Simulation summary

ordered Cd₀.₆Hg₀.₄S₀.₂Te₀.₈ (space group P1), Al substitutional on Cd (Al_Cd) (next to 4 Te), 1 in 9 | SevenNet-l3i5 (machine-learned potential) | substitution energy E_sub -0.11 eV
VSiC2 (space group P3m1), Bi substituting for Si (site 2 of 3), 1 in 12 | rMS-RPBEl (remark: doubtful: it includes the strain energy of another functional's geometry) | substitution energy E_sub 3.78 eV